Simulation summary

Crystal  Space group  Case  Method  Remark  Result
gas-phase reaction GeH3(vinyl) → GeH3 + vinyl  -  -  a collision-limit estimate on PBE0-D3(BJ)  not checked against measurements  upper-limit estimate of log10(k∞ / s⁻¹) at T = 200 °C -19.8; upper-limit estimate of log10(k∞ / s⁻¹) at T = 300 °C -13.1; upper-limit estimate of log10(k∞ / s⁻¹) at T = 400 °C -8.4
carbon  No. 227  substitutional O atom (OC), 1×10^20 uncharged defects per cm³, each with 2 unpaired electrons  PBEsol (partly with r²SCAN force constants) + T-matrix and Boltzmann transport  the same calculation in r2SCAN missed its lab check; leaves out scattering by the defect's spin or reorientation; from a small supercell, whose images affect the defect strongly  κL (300 K, boundary MFP 20 nm) 64.6 W/m-K; κL (300 K, boundary MFP 100 nm) 175 W/m-K; κL (300 K, boundary MFP 1000 nm) 378 W/m-K